Calculated properties

PBEsol run on AlGa5As5Sb (#156), Ge_{As} center (site 1 of 5), Ge doping level: 20% (remark: doubtful) finished: net spin moment of the cell = 0.130 μB, largest spin moment on one atom = 0.026 μB
PBE run on HgSO4, Au substituting for Hg in a sheet, 1 in 4 finished: net spin moment of the cell = 1 μB, largest spin moment on one atom = 0.457 μB